* gas-phase dissociative ionization e⁻ + SbEt2 → SbEt + C2H5⁺ + 2 e⁻: CCSD(T)//ωB97X-D3(BJ) (remark: not checked against measurements) 0 K thermochemical limit for the reaction 10.17 eV
* gas-phase dissociative ionization e⁻ + AlCl2(NHtBu) → AlCl2⁺ + NHtBu + 2 e⁻: r2SCAN-D4//ωB97X-D3(BJ) (remark: not checked against measurements) 0 K thermochemical limit for the reaction 11.97 eV
* loss of F⁻ from ZnFBr on gas-phase electron attachment to leave neutral ZnBr: CCSD(T)//ωB97X-D3(BJ) (remark: not checked against measurements) 0 K thermochemical limit for the reaction 1.91 eV
* loss of Cl⁻ from AlCl₃(PH₃) on gas-phase electron attachment to leave neutral AlCl₂(PH₃): B2GP-PLYP-D3(BJ)//ωB97X-D3(BJ) (remark: not checked against measurements) 0 K thermochemical limit for the reaction 1.67 eV
* gas-phase electron–SiH(NiPr₂) collision process yielding the Si(NiPr₂)⁺ fragment ion, a neutral H atom and 2 free electrons: B2GP-PLYP-D3(BJ)//ωB97X-D3(BJ) (remark: not checked against measurements) 0 K thermochemical limit for the reaction 8.95 eV
* the gas-phase dissociative electron attachment e⁻ + SeMe(SiH3) → SeMe + SiH3⁻: r2SCAN-D4//ωB97X-D3(BJ) (remark: not checked against measurements) 0 K thermochemical limit for the reaction 1.72 eV
* the gas-phase ion-pair formation e⁻ + IrBr2 → IrBr⁺ + Br⁻ + e⁻: CCSD(T)//ωB97X-D3(BJ) (remark: not checked against measurements) 0 K thermochemical limit for the reaction 8.96 eV
* the gas-phase dissociative ionization e⁻ + AsI → As⁺ + I + 2 e⁻: B2GP-PLYP-D3(BJ)//ωB97X-D3(BJ) (remark: not checked against measurements; an atom's spin-orbit lowering may be too small) 0 K thermochemical limit for the reaction 11.75 eV
* gas-phase dissociative ionization e⁻ + Si(SiMe3)Cl2 → Si(SiMe3)Cl + Cl⁺ + 2 e⁻: B2GP-PLYP-D3(BJ)//ωB97X-D3(BJ) (remark: not checked against measurements) 0 K thermochemical limit for the reaction 16.65 eV
* formation of the TiH₃⁺/H⁻ ion pair (cation rearranged) in electron collisions with free TiH₄ molecules: ωB97M-V//ωB97X-D3(BJ) (remark: not checked against measurements) 0 K thermochemical limit for the reaction 8.56 eV
* dissociative attachment of a free electron to SI₂ (gas phase, products SI⁻ and I): ωB97M-V//ωB97X-D3(BJ) (remark: not checked against measurements) 0 K thermochemical limit for the reaction -1.03 eV
* gas-phase dissociative ionization e⁻ + Zr(OiPr)3 → Zr(OiPr)2 + OiPr⁺ (rearranged) + 2 e⁻: PBE0-D3(BJ)//ωB97X-D3(BJ) (remark: not checked against measurements; a ground state's spin is unsure) 0 K thermochemical limit for the reaction 10.78 eV